Simulation summary

Task: estimate the rev-vdW-DF2 result for the reaction CH2CCH* → CH2* + CHC* on Al-terminated NiAl(100).
Answer: d(C–C) at the saddle point for the bond being cleaved 2.05 Å, modulus of the imaginary harmonic frequency of the transition structure on a rigid slab 393 1/cm, transition-state net Bader charge of the adsorbate -3.16 e and zero-point energy contribution to the forward activation barrier -0.10 eV

Q: What does rev-vdW-DF2 give for splitting of CH<sub>3</sub>CO* into co-products CH<sub>3</sub>* and CO* on the (100) face of iridium?
A: The d(C–C) at the saddle point for the bond being cleaved is 1.93 Å, the modulus of the imaginary harmonic frequency of the transition structure on a rigid slab is 411 1/cm, the transition-state net Bader charge of the adsorbate is -0.50 e and the zero-point energy contribution to the forward activation barrier is -0.08 eV.

Task: estimate the rev-vdW-DF2 result for ring opening of adsorbed cyclo[CCHCHCHCH] to adsorbed CHCHCHCHC on Si-terminated Mo<sub>5</sub>Si<sub>3</sub>(110).
Answer: d(C–C) at the saddle point for the bond being cleaved 1.85 Å, modulus of the imaginary harmonic frequency of the transition structure on a rigid slab 345 1/cm, transition-state net Bader charge of the adsorbate -1.59 e and zero-point energy contribution to the forward activation barrier -0.09 eV

Q: What does rev-vdW-DF2 give for splitting of CHCCHCHC* into co-products CCHCHC* and CH* on the (111) face of platinum (remark: the saddle has no imaginary mode on a rigid slab)?
A: The d(C–C) at the saddle point for the bond being cleaved is 1.92 Å, the transition-state net Bader charge of the adsorbate is -0.41 e and the zero-point energy contribution to the forward activation barrier is -0.08 eV.